Calculated properties

Task: estimate the HISS result for V_O defect in the interface region of a-Al2O3 on a-InGaZn4O7 (1.9 Å into the amorphous Al2O3 from interface 1) (remark: one site in one model; shallow levels aren't counted; a lower structure may be missing).
Answer: only stable charge state within the gap of amorphous InGaZn4O7 2 e